Calculated properties

Within r²SCAN+rVV10, the etch step (*O)SiF3 + H2O(g) → *OH + SiF3(OH)(g) (H2O breaking the last Si-O back bond; once the site has reacted with 2 HF) on amorphous SiO2 with 4.1 OH per nm² (at a site where one Si atom starts bonded to F at 1.57, F at 1.57, F at 1.57, O at 1.59 Å, 1.45 nm² cell) (remark: one patch of a glass that a learned potential made; one site of one small amorphous model; the surface is metastable, as it has a lower form) is found to have a r(Si-O) at the TS, bond formed of 1.73 angstrom, a r(O-H) at the TS, bond formed of 1.13 angstrom, an interatomic O-H distance in the activated complex (bond cleaved by the reaction) of 1.33 angstrom, an interatomic Si-O distance in the activated complex (bond cleaved by the reaction) of 1.87 angstrom and a minimum possible magnitude of the TS imaginary frequency of 885 cm⁻¹.

The etch step (*Si)2(*SiBr)SiBr + H2O(g) → (*Si)2SiBr(OH) + *SiHBr (H2O breaking the Si-Si dimer bond) on Si(100)-(2×1):Br with one Br per dimer atom (1.18 nm² slab model) was studied in r²SCAN+rVV10, where its Si-O distance at the transition state (a bond that the reaction forms) equals 1.76 Å, its Si-H distance at the transition state (a bond that the reaction forms) equals 1.78 Å, its oxygen–hydrogen separation in the transition state for the bond that breaks equals 1.17 angstrom, its scissile Si–Si bond length in the transition-state geometry equals 3.17 angstrom and its lower bound on the magnitude of the TS imaginary frequency equals 1020 cm⁻¹.

Within r²SCAN+rVV10, the etch step (*N)2(*NH)SiF + H2O(g) → (*N)2SiF(OH)···*NH2 (H2O adding across the Si-N back bond (to *NH); biaxially strained by +4%) on (0001) face of beta-Si₃N₄ carrying 6.0 NH₂ and 6.0 NH groups per square nanometer (1.62 nm² slab model) is found to have a Si-O distance at the transition state (a bond that the reaction forms) of 1.91 Å, a N-H distance at the transition state (a bond that the reaction forms) of 1.31 Å, an oxygen–hydrogen separation in the transition state for the bond that breaks of 1.16 angstrom and a lower bound on the magnitude of the TS imaginary frequency of 985 cm⁻¹.